First-principles data

| Crystal | Case | Method | Remark | Change in adsorbate binding energy from the clean surface (positive = weakened, negative = strengthened) [eV] |
|---|---|---|---|---|
| adsorbed NH3 on Me-amd-precovered (1.9 nm⁻²) Ru(0001) | 1.59 nm² cell, Me-amd: N,N'-dimethylacetamidinate | rev-vdW-DF2 | this method missed its lab check on clean surfaces; the clean surface's cell may differ in width | 0.25 |
| Zn* on Mo(110) with 14.3 pre-adsorbed Zn* per nm² | simulation cell of 1.75 nm² in the surface plane | optB88-vdW//rev-vdW-DF2 | the same calculation in rev-vdW-DF2 missed its lab check on clean surfaces; the clean surface's cell may differ in width | 0.77 |